DFT results

Formula	Case	Method	Remark	¹⁷O quadrupole coupling constant (C_Q) [MHz]
amorphous In-Ga oxide (In:Ga = 2:1)	O atom (bonded to 1 In and 2 Ga at 1.89 to 2.11 Å), defect-free, quenched sample 8	LAK on r2SCAN geometries	such values missed their lab check; a learned potential made the glass	4.41
amorphous In2O3	O atom (bonded to 3 In; to 4 In without the defect; 3.64 Å from the defect) at an O vacancy with one H 2.5 Å away (charge -1; as H on metal; the missing O was bonded to 3 In; the metals nearest to the vacant site are In at 1.7 Å, In at 2.0 Å, In at 2.5 Å, In at 3.3 Å and In at 4.0 Å)	HSE06 on r2SCAN geometries	such values missed their lab check; a learned potential made the glass; it may ionize in a larger cell; metals trap two of the electrons, and in HSE06 such forms are almost never as stable as charge +1; the sign means little, as η is near 1	3.89